{"compound": "a single Ti adatom at a close-packed step of Cu(100)", "method": "transition-state theory on r2SCAN+rVV10", "remark": "this method missed its lab check on barriers", "rate per path of hopping along the step's foot (25 °C) [s⁻¹]": 2.2e+08, "rate per path of hopping along the step's foot (100 °C) [s⁻¹]": 1.5e+09, "rate per path of hopping along the step's foot (250 °C) [s⁻¹]": 1.3e+10, "rate per path of hopping along the step's foot (400 °C) [s⁻¹]": 4.3e+10}
{"compound": "a single Ru adatom at a B step (with a triangular microfacet), with Cu in every third site of its edge, of Ru(0001)", "method": "transition-state theory on PBEsol", "remark": "the same calculation in r2SCAN+rVV10 missed its lab check on barriers; functionals disagree on its spin; the added element's arrangement is assumed", "rate per path of hopping along the step's foot (25 °C) [s⁻¹]": 0.00012, "rate per path of hopping along the step's foot (100 °C) [s⁻¹]": 0.21, "rate per path of hopping along the step's foot (250 °C) [s⁻¹]": 1000, "rate per path of hopping along the step's foot (400 °C) [s⁻¹]": 110000}